DFT results

We ran LAK on oxygen vacancy in TiN(001)/m-HfO2(010)/TiN(001) stack with oxygen content raised by 3.7 atoms per nm² (7.0 Å from the electrode's outer plane at interface 1, in the monoclinic HfO2, at a site bonded to 4 Hf, 9.4×10¹³ per cm²) (remark: one site in one model; includes a wider rearrangement of the stack; a lone defect's would differ; not checked against measurements) and found that its formation energy at the Fermi energy of the electrode, using the O2 molecule as the chemical potential reference is 6.50 eV, its scavenging energy of this site's O into the electrode onto an inner N site, the displaced N moving towards or into the interface (negative if favorable) is 7.76 eV, its O scavenging energy with this site's O substituting at an already empty N site in the electrode (negative = energy gain) is 2.31 eV and its interface segregation energy of O from this site, nearer interface (negative if favourable) is 4.22 eV.